First-principles data

Within r2SCAN meta-GGA, GaAs: the GaAs(110) surface with 1 O, 1 S and 2 H added, structure cdd21f is found to have an energy relative to the starting structure of -1.75 eV. Si: silicon with 3 B added and 4 Si removed, in charge state −1, structure 86c08f was studied in PBEsol, where its energy relative to the starting structure equals -0.11 eV. Within PBEsol, TiN: the TiN(001) surface with 2 Al added and 1 N removed, structure c34d37 is found to have an energy relative to the starting structure of 1.64 eV. HfO2: monoclinic HfO2 with 1 Si and 2 H added, and 1 Hf and 1 O removed, in charge state −2, structure ad9817 was studied in PBEsol, where its energy relative to the starting structure equals -1.90 eV. Within PBEsol, SiC: 4H-SiC with 2 N added and 3 C removed, in charge state +2, structure 80286e is found to have an energy relative to the starting structure of 0.06 eV. Within r2SCAN meta-GGA, In2O3: In2O3 with 4 O added, in charge state −2, structure e9414b is found to have an energy relative to the starting structure of -0.17 eV. Within PBEsol, SiO2: α-quartz with 2 C and 1 N added, and 2 O removed, in charge state +1, structure 49158f is found to have an energy relative to the starting structure of -1.04 eV. AlN: AlN with 3 N, 1 Sc and 1 Si added, and 2 Al removed, in charge state +1, structure 0b0fde was studied in PBEsol, where its energy relative to the starting structure equals 2.44 eV. Within PBEsol, GaN: GaN with 1 Si added and 2 Ga removed, in charge state −2, structure d65035 is found to have an energy relative to the starting structure of -0.49 eV. Within PBEsol, Al2O3: the α-Al2O3(0001) surface with 1 Cl, 1 F and 2 H added, and 1 O removed, structure 3ebed5 is found to have an energy relative to the starting structure of -0.05 eV. Within PBEsol, WSe2: monolayer WSe2 with 2 O and 1 H added, and 1 Se removed, structure e5769d is found to have an energy relative to the starting structure of -2.48 eV. Ru: the Ru(0001) surface with 4 N added, structure 8d91a5 was studied in PBEsol, where its energy relative to the starting structure equals -2.42 eV. MoS2: monolayer MoS2 with 1 Ni and 3 O added, structure 7f3ade was studied in PBEsol, where its energy relative to the starting structure equals -2.47 eV. Cu: the Cu(111) surface with 1 F and 2 S added, structure 42935e was studied in r2SCAN meta-GGA, where its energy relative to the starting structure equals -0.32 eV. Within PBEsol, Ge: the Ge(001) surface with 3 O and 2 H added, structure a63769 is found to have an energy relative to the starting structure of -2.69 eV.